Simulation summary

Crystal & Symmetry & Case & observed & Functional & Bulk resistivity at room temperature [micro-ohm cm] \\
\hline
YNi₂Zn & R3̄m & - & - & PBEsol & 13.8 \\
MgZnIn & F4̄3m & - & - & PBEsol & 5.8 \\
Ag₃Cu & I4/mmm & - & - & PBEsol & 2.1 \\
NbRh2Cu & P4/mmm & on the lattice of ZrRh2Cu & - & PBEsol & 14.3 \\
ZrTiMo & P3m1 & - & - & PBEsol & 47.5 \\
Mo₂PtB₂ & Immm & - & - & PBEsol & 28.9 \\
TiGe2 & Fddd & on the lattice of TiSi2 & unstrained TiGe2 (Fddd): resistivity = 20 μΩ cm & r2SCAN & 9.5 \\
ZnSc4Zr & P4/mmm & - & - & PBEsol & 74.2 \\
MoCo₂B₂ & I4/mmm & - & - & r2SCAN & 19.7 \\
ZrNi2B2 & I4/mmm & - & - & r2SCAN & 14.6 \\
ScCuGa₂ & R3̄m & - & - & PBEsol & 21.6 \\
Pt₂CuAl & Pmmm & - & - & r2SCAN & 4.5 \\